First-principles data

crystal  system  functional  remark  result
amorphous In-Zn oxide (In:Zn = 2:1)  In atom (bonded to 6 O; 3.76 Å from the defect) at interstitial H (charge +1; as a hydroxyl; nearest metals Zn at 2.4 Å, Zn at 2.5 Å, In at 2.6 Å, Zn at 2.6 Å and Zn at 3.0 Å)  HSE06 on r²SCAN geometries  such values missed their lab check, which had only other elements; a learned potential made the glass  C_Q(¹¹⁵In) 57 MHz
indium gallium oxide (amorphous, 3 In per 1 Ga)  In atom (bonded to 5 O; 3.67 Å from the defect) at interstitial H (charge -1; as H on metal; nearest metals In at 1.9 Å, In at 2.0 Å, Ga at 2.7 Å, In at 3.2 Å and In at 3.2 Å)  r2SCAN  such values missed their lab check, which had only other elements; a learned potential made the glass; usually not the lowest form at this charge; includes a lasting rearrangement of the glass; the sign means little, as η is near 1  C_Q(¹¹⁵In) -277 MHz; asymmetry parameter η of the electric field gradient tensor 0.94
indium zinc oxide (amorphous, 5 In per 1 Zn)  In atom (bonded to 5 O; 3.56 Å from the defect) at interstitial H (charge -1; as a hydroxyl; nearest metals Zn at 2.5 Å, Zn at 2.6 Å, In at 2.7 Å, In at 2.7 Å and In at 2.8 Å)  LAK on r²SCAN geometries  such values missed their lab check, which had only other elements; a learned potential made the glass; it may ionize in a larger cell; metals trap two of the electrons, and in HSE06 such forms are almost never as stable as charge +1  C_Q(¹¹⁵In) 133 MHz
indium gallium oxide (amorphous, 2 In per 1 Ga)  In atom (bonded to 7 O; 3.62 Å from the defect) at interstitial H (charge -1; as H on metal; nearest metals In at 2.0 Å, In at 2.0 Å, Ga at 3.0 Å, Ga at 3.2 Å and In at 3.5 Å)  HSE06 on r²SCAN geometries  such values missed their lab check, which had only other elements; a learned potential made the glass; usually not the lowest form at this charge; includes a lasting rearrangement of the glass  C_Q(¹¹⁵In) 116 MHz
indium gallium oxide (amorphous, 1 In per 1 Ga)  In atom (bonded to 6 O; 2.66 Å from the defect) at an O vacancy (charge +2; the missing O was bonded to 3 In; nearest metals In at 2.7 Å, In at 2.7 Å, Ga at 2.8 Å, In at 2.9 Å and In at 3.2 Å)  r2SCAN  such values missed their lab check, which had only other elements; a learned potential made the glass  C_Q(¹¹⁵In) -386 MHz; asymmetry parameter η of the electric field gradient tensor 0.86
amorphous indium gallium zinc oxide with an atomic ratio of In:Ga:Zn = 10:1:1  In atom (bonded to 5 O; 3.66 Å from the defect) at an O vacancy (charge +2; the missing O was bonded to 3 In and 1 Ga; nearest metals Ga at 2.0 Å, In at 2.3 Å, In at 2.4 Å, In at 2.9 Å and In at 3.5 Å)  r2SCAN  such values missed their lab check, which had only other elements; a learned potential made the glass; includes a lasting rearrangement of the glass  C_Q(¹¹⁵In) 223 MHz; asymmetry parameter η of the electric field gradient tensor 0.49
amorphous indium gallium zinc oxide with an atomic ratio of In:Ga:Zn = 3:2:1  In atom (neighbours O at 2.02, 2.03, 2.06 and 2.14 Å; nearest metal In at 3.22 Å; 2.37 Å from the defect) at an O vacancy (charge +2; the missing O was bonded to 4 In; nearest metals In at 2.2 Å, In at 2.4 Å, In at 2.5 Å, In at 2.5 Å and In at 3.0 Å)  r2SCAN  such values missed their lab check, which had only other elements; a learned potential made the glass  C_Q(¹¹⁵In) 311 MHz; asymmetry parameter η of the electric field gradient tensor 0.85
amorphous In-Ga-Zn oxide (In:Ga:Zn = 3:1:1)  In atom (bonded to 6 O at 2.12 to 2.29 Å), defect-free, quenched sample 5  HSE06 on r²SCAN geometries  such values missed their lab check, which had only other elements; a learned potential made the glass  C_Q(¹¹⁵In) -142 MHz
amorphous indium gallium zinc oxide with an atomic ratio of In:Ga:Zn = 4:1:1  In atom (neighbours O at 2.06, 2.10, 2.14, 2.19 and 2.45 Å; nearest metal In at 3.09 Å; 2.26 Å from the defect) at an O vacancy (charge +2; the missing O was bonded to 3 In; nearest metals In at 2.3 Å, In at 2.5 Å, In at 2.8 Å, In at 3.0 Å and In at 3.1 Å)  r2SCAN  such values missed their lab check, which had only other elements; a learned potential made the glass  C_Q(¹¹⁵In) 168 MHz; asymmetry parameter η of the electric field gradient tensor 0.71
amorphous In2O3  In atom (bonded to 5 O; 3.49 Å from the defect) at interstitial H (charge +1; as a hydroxyl; nearest metals In at 2.6 Å, In at 2.7 Å, In at 3.1 Å, In at 3.3 Å and In at 3.4 Å)  r2SCAN  such values missed their lab check, which had only other elements; a learned potential made the glass; includes a lasting rearrangement of the glass  C_Q(¹¹⁵In) 253 MHz; asymmetry parameter η of the electric field gradient tensor 0.52